Computed values

[r2SCAN] a Si dangling bond (backed by two Si and one O) with added F near the interface of HfO2 on Si(001), 0.5 Å into the Si from interface 1, the upper (001) face of Si against HfO2 (remark: one site in one model; the site was built around H, so may be tight; a lower structure may be missing; not checked against measurements): binding energy Eb (> 0 if bound) with respect to the F interstitial 7.9 Å deep in Si, for EF at the Si VBM = 3.05 eV, binding energy Eb vs. F_i located 7.9 Å into the Si (EF at mid-gap of Si, positive = bound) = 3.43 eV, binding energy with respect to the fluorine interstitial 7.9 Å deep in the silicon (positive when bound) for a Fermi level at the silicon conduction band edge = 3.54 eV